Computed values

With PBEsol, we obtain for Hf3Si3N8 (space group No. 146) (+4.5% biaxial strain in the (0001) plane, other dimensions held) a calculated smallest direct gap of 2.658 eV.